orthorhombic Mg7SiN6 [Ibam], conduction electrons | r²SCAN+SOC | highest power factor over relaxation time (300 K) 2.1 ×10¹⁰ W/(m K² s) | highest power factor over relaxation time (600 K) 5.8 ×10¹⁰ W/(m K² s) | highest power factor over relaxation time (900 K) 10 ×10¹⁰ W/(m K² s)